DFT results

According to r²SCAN+D3(BJ)-ATM, orthorhombic CsRbAu$_2$F$_8$ (Imm2) has a calculated bandgap of 2.83 eV.

At the SOGGA level, rhombohedral Li$_2$BaMg$_2$Si$_2$ (R$\bar{3}$m) shows a calculated bandgap of 0.00 eV.

At the r²SCAN+D3(BJ) level, orthorhombic Cs$_3$Br$_2$Cl (Cmcm) shows a calculated bandgap of 4.92 eV.

When InGaO3 (β-Ga2O3 type, C2/m) is measured, the band gap is 3.3 eV (approximate). At the DFT-HSE06 level, InGaO3 (R3c) shows a calculated bandgap of 3.43 eV.

According to DFT-HSE06, triclinic AgGaCl$_3$Br (P1) (+2% uniaxial strain along [100], other dimensions held) has a calculated bandgap of 4.67 eV.

At the rVV10 level, triclinic CuAgAl$_2$C$_2$O$_2$Cl$_8$ (P1) shows a calculated bandgap of 3.40 eV.

At the MS2 level, Al6P5As (P3m1) shows a calculated bandgap of 1.63 eV.

According to DFT-HSE06, orthorhombic Hg$_2$Mg$_2$STe$_2$Se (Amm2) has a calculated bandgap of 1.20 eV.

According to DFT-PBEsol, La2IrRh (Fm-3m) has a calculated bandgap of 0.00 eV.

At the DFT-r2SCAN level, monoclinic MgAgAl$_4$ (C2/m) (+1.6% biaxial strain in the (001) plane) shows a calculated bandgap of 0.00 eV.

According to DFT-HSE06, Al2STe2 (Imm2) has a calculated bandgap of 3.29 eV.

Experiment gives CuGaSnSe4 (tetragonal) a band gap of 1.42 eV. According to DFT (LDA), tetragonal CuGaSnSe$_4$ (I$\bar{4}$) has a calculated bandgap of 0.35 eV.

According to DFT-HSE06, tetragonal AlB$_2$As$_3$ (I$\bar{4}$m2) (at 2.5 GPa) has a calculated bandgap of 1.32 eV.

In experiments on CdSe (phase not stated), the band gap is 1.8 eV (bulk value). According to DFT-HSE06, rhombohedral cadmium(II) selenide (R3m) has a calculated bandgap of 1.54 eV.

According to DFT (LDA), TaNiAl (P-6m2) (on the lattice of TaNiGa) has a calculated bandgap of 0.00 eV.

According to DFT-HSE06, monoclinic Ga$_4$Al$_2$SbAs$_5$ (C2) has a calculated bandgap of 0.00 eV.

At the DFT-HSE06 level, monoclinic PbMgCd$_2$Zn$_2$Se$_6$ (Cm) shows a calculated bandgap of 2.14 eV.

According to DD-RSH-CAM+SOC, monoclinic Cs$_5$HBr$_2$F$_2$ (C2/m) has a calculated bandgap of 6.11 eV.

At the GFN1-xTB (tight binding) level, PbSiGe6 (I-4) shows a calculated bandgap of 0.00 eV.

According to DFT-HSE06, Hf2ZrVN4 (P-6m2) has a calculated bandgap of 0.00 eV.

According to WC, orthorhombic Si$_7$C (Pmm2) (+1.2% uniaxial strain along [010]) has a calculated bandgap of 0.00 eV.

At the DD-r²SCANH level, monoclinic Rb$_4$HClBr$_2$ (P2/m) (-3% uniaxial strain along [001], other dimensions held) shows a calculated bandgap of 6.54 eV.

According to DFT-HSE06, Heusler ZrNi$_2$In has a calculated bandgap of 0.00 eV.

According to DFT-HSE06, rhombohedral Nb$_2$CuC (R$\bar{3}$m) has a calculated bandgap of 0.00 eV.